We ran PET-OMat-S (machine-learned potential) on orthorhombic Na₂GeBr₂Cl₂ (space group #65) (ε_[010] = +3%, uniaxial) and found that its V/N is 29 Å3/atom.